Calculated properties

Calculations on the (110) surface plane of CrInCs2I6 (space group Fm-3m) (12.5 Å thick) with HSE06 (remark: not the ground state) yield an ionization potential of 5.90 eV.

With rev-vdW-DF2, we obtain for a sheet of Sn2S3Te (space group C2/m) (1 layer) an ionization potential of 6.21 eV.